Calculated properties

* B20 NiSi (P213), Al substituting for Si, 1 in 16: optB88-vdW (remark: doubtful: the average over energy may be far from the value at the Fermi level itself, and can even change the other way) density of states within about 0.4 eV of the Fermi energy 0.337 states/eV per atom
* In₃Y₂La (P4/mmm, tetragonal): PBEsol density of states within about 0.4 eV of the Fermi energy 0.620 states/eV per atom
* Ni₄PtFe₃ (Cmmm, orthorhombic): LDA density of states within about 0.4 eV of the Fermi energy 0.981 states/eV per atom, spin polarization P close to the Fermi level -45.66 %, largest atomic spin magnetic moment 2.723 μ_B
* W₃TaS₃Se₅ (Cm, monoclinic), neutral Se vacancy (VSe) (site 1 of 5), 24-atom supercell: GFN1-xTB (tight binding) density of states within about 0.4 eV of the Fermi energy 0.279 states/eV per atom
* Pb₃Zr₅O (P6₃/mcm, hexagonal), Cl dopant on an O site (ClO), 1 in every 4 substituted: HSE06 density of states within about 0.4 eV of the Fermi energy 0.411 states/eV per atom
* V₂ZrHf₂Se₁₀ (C2/m, monoclinic): MGGAC density of states within about 0.4 eV of the Fermi energy 0.354 states/eV per atom, spin polarization P close to the Fermi level 61.91 %, largest atomic spin magnetic moment 1.527 μ_B
* Pd₄ScCa₂Ge₃ (P-4m2, tetragonal), Sb dopant on a Ge site (SbGe) (8-fold site), doped with 6.67% antimony: r2SCAN-L density of states within about 0.4 eV of the Fermi energy 0.564 states/eV per atom
* FeB-type titanium monosilicide (Pnma, orthorhombic), Ag dopant on a Si site (AgSi), 1 in every 16 substituted: r2SCAN+SOC density of states within about 0.4 eV of the Fermi energy 0.478 states/eV per atom
* Mo₂WTa (P4/mmm, tetragonal): OFR2 density of states within about 0.4 eV of the Fermi energy 0.477 states/eV per atom
* Cu₃CrSe₄ (P-43m, cubic), Fe dopant on a Cr site (FeCr), 1 in every 4 substituted: r2SCAN+rVV10 density of states within about 0.4 eV of the Fermi energy 0.423 states/eV per atom, spin polarization P close to the Fermi level 63.82 %, total spin moment per cell 6.034 μ_B, largest atomic spin magnetic moment 3.170 μ_B
* SnIn₆Ag₂ (Cm, monoclinic), neutral C interstitial (Cᵢ), 27-atom supercell: r2SCAN+SOC density of states within about 0.4 eV of the Fermi energy 0.386 states/eV per atom
* HgSn₂SeTe₂ (C2, monoclinic): PBEsol density of states within about 0.4 eV of the Fermi energy 0.391 states/eV per atom
* AgCrTeF2 (P2/m), S substituting for F, 1 in 12: r²SCAN density of states within about 0.4 eV of the Fermi energy 0.213 states/eV per atom, spin polarization P close to the Fermi level 43.44 %, total spin moment per cell 19.66 μ_B, largest atomic spin magnetic moment 2.904 μ_B
* ZrSc₃N₄ (Cmmm, orthorhombic), O dopant on a N site (ON) (next to 4 Sc and 2 Zr), 1 in every 16 substituted: r²SCAN density of states within about 0.4 eV of the Fermi energy 0.179 states/eV per atom
* W₂Hf₂C₃Si (P6₃/mmc, hexagonal), Nb dopant on a W site (NbW), doped with 8.33% niobium: r²SCAN density of states within about 0.4 eV of the Fermi energy 0.336 states/eV per atom
* W₄NbZr (F-43m, cubic), neutral Zr vacancy (VZr), 24-atom supercell: HSE06 density of states within about 0.4 eV of the Fermi energy 0.382 states/eV per atom
* Ti3VRu2Si4 (Amm2): r²SCAN density of states within about 0.4 eV of the Fermi energy 0.582 states/eV per atom, spin polarization P close to the Fermi level -2.04 %, largest atomic spin magnetic moment 1.367 μ_B
* Ga₄Ag₈Sr (P-1, triclinic): r2SCAN+D4 density of states within about 0.4 eV of the Fermi energy 0.286 states/eV per atom
* MoVN₂ (P-6m2, hexagonal): rev-vdW-DF2 density of states within about 0.4 eV of the Fermi energy 0.457 states/eV per atom
* Cr₅Te₄Se₄ (C2/m, monoclinic), I dopant on a Te site (ITe), 1 in every 8 substituted: r²SCAN density of states within about 0.4 eV of the Fermi energy 0.257 states/eV per atom, spin polarization P close to the Fermi level 70.86 %, total spin moment per cell 29.26 μ_B, largest atomic spin magnetic moment 3.263 μ_B
* InCuNi₄ (F-43m, cubic), neutral In vacancy (VIn), 24-atom supercell: HSE06 (remark: not the ground state; doubtful) density of states within about 0.4 eV of the Fermi energy 0.632 states/eV per atom
* C15 V₂Ta, Nb dopant on a vanadium site (Nb_V), 1 in every 16 substituted: WC density of states within about 0.4 eV of the Fermi energy 1.255 states/eV per atom
* NiK₂Br₅ (P4/mmm, tetragonal): LDA density of states within about 0.4 eV of the Fermi energy 0.285 states/eV per atom
* L11-ordered CuAu: optPBE-vdW density of states within about 0.4 eV of the Fermi energy 0.308 states/eV per atom
* CuBa₂O₂F₂ (I4/mmm, tetragonal), neutral native O interstitial (Oᵢ), 35-atom supercell: HSE12 density of states within about 0.4 eV of the Fermi energy 0.085 states/eV per atom
* RhScGe (P-62m, hexagonal): optB86b-vdW density of states within about 0.4 eV of the Fermi energy 0.456 states/eV per atom
* AuMoV₂ (P4/mmm, tetragonal), Hg dopant on an Au site (Hg_Au), 1 in every 8 substituted: r2SCAN+D3(BJ)-ATM density of states within about 0.4 eV of the Fermi energy 1.021 states/eV per atom
* HgAl₁₁NbTaTi₂ (P4/mmm, tetragonal): HSE06 density of states within about 0.4 eV of the Fermi energy 0.322 states/eV per atom
* Rh3Cu4 (I4/mmm), Ag substituting for Rh (next to 8 Cu and 4 Rh), 16.7% Ag: HISS density of states within about 0.4 eV of the Fermi energy 0.377 states/eV per atom
* Mo₃NbTi₄C₄ (R3m, rhombohedral): HSE06 density of states within about 0.4 eV of the Fermi energy 0.587 states/eV per atom
* Al₂ZnW (I4/mmm, tetragonal), Ge dopant on an Al site (GeAl), 1 in every 18 substituted: r²SCAN density of states within about 0.4 eV of the Fermi energy 0.119 states/eV per atom
* NiCoSrP₂ (I-4m2, tetragonal): PBEsol density of states within about 0.4 eV of the Fermi energy 0.814 states/eV per atom, spin polarization P close to the Fermi level -3.34 %, largest atomic spin magnetic moment 0.170 μ_B